Calculated properties

Calculations on Ir_Ga in zinc-blende GaAs in F-43m (charge 0, spin 1, about Cs symmetry, nucleus: Ga with 4 As at 2.45 Å, 4.05 Å from the atom with the most spin, mean of 2 alike) with HSE06 hybrid DFT (remark: the ground state is unsure; the isotropic part lacks core polarization) yield a Fermi contact term for ⁶⁹Ga of 45.9 MHz and a b(⁶⁹Ga) (axial hf term, A∥ = a + 2b) of 3.49 MHz. Calculations on V_O–Li_Ga in beta-Ga2O3 (charge +2, spin 1, on the Ga site with 4 O at a mean 1.84 Å and the O site with 3 Ga at a mean 1.91 Å, about Cs symmetry, nucleus: Ga with 4 O at 1.83 to 1.89 Å, 1.89 Å from the atom with the most spin, mean of 2 alike) with r2SCAN on HSE06 geometries (remark: the isotropic part lacks core polarization; in a test radical the isotropic part was over 25% off the all-electron value) yield a Fermi contact term for ⁶⁹Ga of -36.9 MHz and a b(⁶⁹Ga) (axial hf term, A∥ = a + 2b) of 0.67 MHz.